Q: What does r2SCAN give for the (101) surface of KNaLaTaO5 (P4/nmm)?
A: The surface energy is 0.64 J/m2.

Task: estimate the r2SCAN result for FePSe (P21/c, monoclinic).
Answer: shear modulus 127 GPa and Young's modulus of elasticity 297 GPa